First-principles data

rev-vdW-DF2 gives Mo3WS2Te6 (space group Imm2) a formation energy of -0.37 eV per atom.
HSE predicts that V3TaTi2C4 (space group P-3m1) has a density of states within about 0.2 eV of the Fermi level of 0.316 states/eV per atom, a spin polarisation near the Fermi level of 17.83 % and a largest spin moment on one atom of 1.039 μB.
GGA-PBEsol gives GaNiSc2 (space group P4/mmm) (remark: doubtful: differences from other cells or methods may come from unequal k-meshes, smearings or other settings) an elastic constant C44 of 60.72 GPa.
vdW-DF-C09 gives Hf2TaS3Se3 (space group Cm) (remark: doubtful: it includes the strain energy of another functional's geometry) a formation energy of -1.40 eV per atom.
GGA-PBEsol predicts that PbCoMg (space group P4/nmm) has a density of 8.663 g/cm³, a mean distance to the nearest neighbour of 2.673 Å, a lattice constant a of 4.198 Å, a lattice constant c of 6.319 Å and a mean distance from the Pb site to its 4 nearest neighbours of 2.669 Å.
optB88-vdW predicts that TlNiAlF6 (space group P312) has a magnetic moment of 0.22 μB per atom.
EAM (force field) predicts that NiPt2Co3Fe2 (space group Pmm2) has a volume of 11.6 Å³ per atom.
optB88-vdW predicts that AlZn2V5 (space group I4/mmm) has a density of states within about 0.2 eV of the Fermi level of 0.925 states/eV per atom.